First-principles data

Calculations on the reaction MoOCl3* + H2 → MoHOCl2* + HCl on amorphous MoO3 with 4.1 OH per nm² (a model of molybdenum's native oxide), carrying the product of MoOCl4 → MoOCl3* + Cl* (1.46 nm² cell, gas at 10 Pa) with transition-state theory on rev-vdW-DF2//r²SCAN+rVV10 (remark: not checked against measurements; a higher saddle may lie on the way; a lower path may exist; one patch of a glass that a learned potential made; the precursor's own reaction is doubtful) yield a Arrhenius activation energy of the reaction from the adsorbed state (250 °C) of 1.34 eV, a log10 of the rate constant of the reaction from the adsorbed state in s⁻¹ (250 °C) of -4.2, a log10 of the reverse rate constant in s⁻¹ (250 °C) of 9.7 and a log10 of the reaction probability per collision (250 °C) of -16.1. With transition-state theory on optB88-vdW//r²SCAN+rVV10, we obtain for the reaction AlHMe2 → AlMe2* + H* (AlHMe2 = hydridodimethylaluminium) at a full inhibitor layer of butanethiol (bound by BuSH → C4H9S* + ½ H2; 6.1 per nm²) on bare (111) face of copper (1.48 nm² supercell, gas pressure 10 Pa) (remark: not checked against measurements; assumes that the H is carried off; from a constrained structure, not a true saddle; the top may be a constrained point on the way into the layer; with estimated vibrations) a log10 of the net rate per site in s⁻¹, ignoring competing reactions (150 °C) of -23.9, a log10 of the net rate per site in s⁻¹, ignoring competing reactions (250 °C) of -19.2 and a log10 of the net rate per site in s⁻¹, ignoring competing reactions (350 °C) of -16.0.